We ran rev-vdW-DF2 on CF2 adsorbed on Mo(110), with half a layer of O in threefold hollows (2×1) (coverage 0.89 per nm², intact) and found that its shortest C-Mo bond length between adsorbate and surface is 2.12 angstrom.